Computed values

Tl2S2Te (Cmc2_1) by DFT (LDA) (remark: doubtful: the gap is so narrow that the bands may be inverted) -> me* 0.23 mₑ
Ba-Pt-In compound BaPtIn3 (P4/nmm), (100) facet, 4.8 Å thick by DFT-PBEsol -> WF 3.13 eV
Hf4ZrC5 (I4/m), (100) surface, 14.6 Å film by DFT-r2SCAN -> DOS within ~0.2 eV of EF 0.100 states/eV per atom
Zr-Rh-Ag compound Zr2Rh2Ag (P4/mbm) by DFT-HSE06 -> DOS within ~0.4 eV of EF 0.505 states/eV per atom
Sr-Ga-Al compound Sr3Ga2Al2 (C2/m), Zn_Al, 1-in-8 replacement by DFT-r2SCAN -> a-axis lattice constant 12.05 Å, cell length b 4.455 Å, lattice parameter c 8.584 Å, ⟨dNN⟩ (dopant site, 3-fold coordination) 2.578 Å, volume change per atom -0.501 %
NiAs-type titanium monosulfide(11-20) surface, 11.2 Å thick by mBEEF (remark: doubtful: it includes the strain energy of another functional's geometry) -> surface energy σ 1.05 J/m2
Ca-Ag-In compound CaAg2In (Fm-3m), (110) facet, 9.8 Å thick by HSEsol (remark: doubtful: it includes the strain energy of another functional's geometry) -> surface energy σ 0.77 J/m2
Y-In compound Y2In3 (Fdd2) by DFT-HSE06 -> DOS within ~0.4 eV of EF 0.575 states/eV per atom
Ca2BiSb (calcium bismuth antimonide) (R3m) by MS-B86bl (remark: doubtful: it includes the strain energy of another functional's geometry) -> E_f -0.76 eV atom⁻¹
CdHg2S3 (Imm2), (100) surface, 6.2 Å film by DFT-r2SCAN -> electron affinity χ 4.43 eV
In2Al5P3As4 (P1), neutral V_In (next to 1 As and 3 P), supercell size: 42 atoms by MVS -> total magnetization of the cell 1.054 Bohr magnetons, largest single-site spin moment (m_max) 0.353 Bohr magnetons
Y-Zn-Ga compound Y3Zn2Ga (P4/mmm), (110) facet, 7.5 Å thick by DFT-r2SCAN -> DOS within ~0.2 eV of EF 0.737 states/eV per atom
Ca2CoC2N2 (C2/c), Mn_Co, 1-in-4 replacement by DFT-r2SCAN -> DOS within ~0.4 eV of EF 0.158 states/eV per atom, spin polarisation in the vicinity of the Fermi level 47.52 %, total magnetization of the cell 1.997 Bohr magnetons, largest single-site spin moment (m_max) 0.522 Bohr magnetons
cristobalite-type germanium dioxide(100) surface (P4_12_12), 5.0 Å thick by r2SCAN+rVV10 -> electron affinity χ 4.47 eV
Pt-Ni-Ag compound Pt2NiAg (P4/mmm) by EAM (force field) -> lowest zone-center optical phonon frequency (negative if imaginary) 67.88 cm^-1
CdBiS2Cl(100) surface (C2/m), 12.7 Å thick by DFT-r2SCAN -> valence band maximum below the vacuum level 5.25 eV
Ba-Mg-Pd-Zn compound BaMgPdZn (R3m), neutral V_Ba, 32-atom supercell, referenced to the pure elements by DFT-r2SCAN -> formation enthalpy 2.37 eV
Sc2AsSb (P4/mmm), Bi_As, 1-in-8 replacement by DFT-r2SCAN -> a-axis lattice constant 4.048 Å, lattice parameter c 5.727 Å, ⟨dNN⟩ (dopant site, 6-fold coordination) 2.997 Å, volume change per atom 1.669 %
Co-Cu-Al compound CoCu5Al4 (C2/m), (010) facet, 4.0 Å thick by DFT-HSE06 -> net magnetization 0.17 Bohr magnetons per atom
Zr5In3 (Fmmm), (110) surface, 12.7 Å film by DFT-r2SCAN -> surface energy σ 1.42 J/m2
Sc5Al3N8 (P4mm), neutral Al-on-Sc antisite (site 1 of 4), 32-atom cell, from the pure elements by DFT-PBEsol -> formation enthalpy 1.98 eV
Ti-V-Mo compound TiV6Mo5 (Cmmm) by DFT-PBEsol -> atomic volume 14.1 Å³/atom
PdSnS (palladium tin sulfide) (P2_13), (001) facet, 6.1 Å thick by DFT-r2SCAN -> calculated min. direct gap 0.521 eV
Co2NiAl4 (R3m), (11-20) surface, 5.4 Å film by DFT-HSE06 -> net magnetization 0.47 Bohr magnetons per atom